Computed values

formula & space group & case & method & remark & result \\
\hline
BeP2 & C2/c & P vacancy, site 4e at 0 0.07 0.25, in the growth that favours it most & r²SCAN with HSE06 band edges & further charges may be stable & defect formation energy ΔHD,q (q = +1, EF = EV) 2.06 eV; defect formation energy ΔHD,q (q = 0, EF = EV) 2.64 eV; defect formation energy ΔHD,q (q = -1, EF = EV) 4.05 eV \\
Y8P3Te4S & R-3m, no. 166 & (10-11) slab, outermost layer a half layer of Y, subsurface 2 Y and P2Te2 & r²SCAN+rVV10 & - & vacuum work function 3.4 eV \\
Hf2N2S & Immm, no. 71 & S_N center, in the growth that favours it most & r²SCAN with HSE06 band edges & - & formation energy ΔEf with the Fermi level at the center of the bandgap 0.93 eV \\
ThS2Cl2 & C2/m & - & r²SCAN+rVV10 & - & E_exfol 12.4 meV/Å^2; energy per atom required to isolate a layer from the bulk 56 meV per atom; ionisation energy of the monolayer 6.48 eV \\
SrCaMgSbAs & Cmc2_1, no. 36 & O_As center & r²SCAN+rVV10 with HSE06 band edges & - & emission linewidth at 300 K for hole capture by the 0 charge state 0.37 eV \\
InAlN2 & I-42d & Sn on In's site, in equilibrium with the phases into which the crystal would decompose & r²SCAN with HSE06 band edges & - & defect formation energy ΔHD,q (q = +1, EF = EV) -1.75 eV; defect formation energy ΔHD,q (q = 0, EF = EV) 0.76 eV \\
Sc2Se3 & C2/m, no. 12 & Vac_Sc center, site 2d at 0 0.5 0.5, in the growth that favours it most & r²SCAN with HSE06 band edges & - & defect formation energy ΔHD,q (q = +1, EF = EV) 2.15 eV; defect formation energy ΔHD,q (q = -1, EF = EV) 2.54 eV; defect formation energy ΔHD,q (q = -3, EF = EV) 3.07 eV \\
pyrite-type MgSe2 & Pa-3 & O on Se's site & r²SCAN with HSE06 band edges & - & zero-phonon transition energy for hole capture by the q = -2 defect 1.46 eV; E_rel (h⁺ capture at q = -2) 0.50 eV; mean phonon energy ħω for hole capture at q = -2 24 meV; lower bound on the HR factor for hole capture at charge -2 20.9; classical NMP hole-capture barrier (initial charge state -2) 0.46 eV; luminescence peak if a centre of charge -2 captures a hole radiatively 0.96 eV \\
YPtAs & P6_3/mmc, no. 194 & (0001) slab, outermost layer a half layer of Y, subsurface Pt & r²SCAN & - & Y surface-atom displacement along the outward normal, referenced to the slab center -0.43 Å \\
Ba2MgGa2P4 & C2/m, no. 12 & La_Ba center, in the growth that favours it most & r²SCAN with HSE06 band edges & - & defect formation energy ΔHD,q (q = +1, EF = EV) 0.18 eV; defect formation energy ΔHD,q (q = 0, EF = EV) 1.08 eV \\
InGeO3 & P-31m, no. 162 & Vac_In center, in the growth that favours it most & r²SCAN with HSE06 band edges & further charges may be stable & defect formation energy ΔHD,q (q = 0, EF = EV) 7.41 eV; defect formation energy ΔHD,q (q = -1, EF = EV) 8.55 eV; defect formation energy ΔHD,q (q = -2, EF = EV) 10.48 eV; defect formation energy ΔHD,q (q = -3, EF = EV) 11.49 eV \\
CaZn2As2 & P-3m1, no. 164 & As_Zn center & HSE06 & further charges may be stable & charge-state transition level (+/0) referenced to the VBM 1.28 eV; charge-state transition level (+/0) under the CBM 0.00 eV \\
ordered Hf0.5Zr0.5O2 & P-1, no. 2 & (111) slab, outermost layer O, subsurface O and O, from the bulk band edges & HSE06 & - & EA 2.5 eV \\
LaGa2 & P6/mmm, no. 191 & (10-10) slab, outermost layer a half layer of La, subsurface Ga & r²SCAN & - & direction-averaged surface stress (tensile positive) 0.3 N/m \\
2H-AlN & - & (10-11) slab, outermost layer Al, subsurface N & r²SCAN & - & mean E_surf 3.54 J/m²; average tensile surface stress (τ11 + τ22)/2 -0.3 N/m \\
B1 MgO & - & Na_Mg-Vac_O pair & HSE06 & - & binding energy ((Na_Mg–Vac_O) (q = +1) from Na_Mg (q = -1) + Vac_O (q = +2), positive = bound) 1.31 eV; binding energy ((Na_Mg–Vac_O) (q = 0) from Na_Mg (q = -1) + Vac_O (q = +1), positive = bound) 0.73 eV; binding energy ((Na_Mg–Vac_O) (q = -1) from Na_Mg (q = -1) + Vac_O (q = 0), positive = bound) 0.07 eV \\